We ran r²SCAN on the KUF6(11-20) surface (R-3, rhombohedral) (d_slab = 3.8 Å) and found that its total magnetic moment per atom is 0.12 μB per atom.
When Ru4IrRh3Co6 (Pm, monoclinic) is calculated with r²SCAN, the total magnetic moment per atom is 0.95 μB per atom.
We ran GGA-PBEsol on the K2IrCl2Br4(001) surface (C2/m, monoclinic) (d_slab = 17.5 Å) and found that its total magnetic moment per atom is 0.11 μB per atom.
We ran HSE03 on a (11-20)-oriented slab of PdNi (roughly 8 Å in thickness, outermost Pd sites occupied by Fe) and found that its total magnetic moment per atom is 1.15 μB per atom.
We ran r²SCAN on the (0001) surface of Mn3Sn (P63/mmc) (6.4 Å film) and found that its total magnetic moment per atom is 2.43 μB per atom.
We ran GGA-PBEsol on the RuNi4(010) surface (Immm, orthorhombic) (d_slab = 5.3 Å) and found that its total magnetic moment per atom is 0.38 μB per atom.
We ran BEEF-vdW on MnCo2As2 (P-3m1, trigonal) and found that its total magnetic moment per atom is 0.71 μB per atom.
We ran GGA-PBEsol on a (101)-oriented slab of Fe6Co2N (film thickness ~8 Å, plane indexed on the ordered lattice, Cu replacing the outermost Co atoms) and found that its total magnetic moment per atom is 1.74 μB per atom.
We ran AM05 on a (100)-oriented slab of Mn2ZrGe2 (film thickness ~8 Å, plane indexed on the ordered lattice, Ni replacing the outermost Mn atoms) and found that its total magnetic moment per atom is 0.41 μB per atom.
When FeSb2F8 (C2/m, monoclinic) is calculated with BEEF-vdW, the total magnetic moment per atom is 0.36 μB per atom.
We ran r2SCAN+rVV10 on the HfMn2P2(100) surface (I4/mmm, tetragonal) (d_slab = 3.8 Å) and found that its total magnetic moment per atom is 1.40 μB per atom.
We ran v2-sregTM on MgMnPd6 (I4mm) and found that its total magnetic moment per atom is 0.62 μB per atom.
When MnCo5 (P4/mmm) is calculated with LDA (remark: doubtful), the total magnetic moment per atom is 0.80 μB per atom.
We ran r²SCAN on the Cr2Rh5(001) surface (C2/c, monoclinic) (d_slab = 10.1 Å) (remark: doubtful) and found that its total magnetic moment per atom is 0.45 μB per atom.
We ran HSE on CsUTiTe5 (Pmma) and found that its total magnetic moment per atom is 0.25 μB per atom.
When a (001) film of NiFe2Se4 (about 10 Å thick, with Te for the outermost Se) is calculated with r²SCAN (remark: doubtful), the total magnetic moment per atom is 0.65 μB per atom.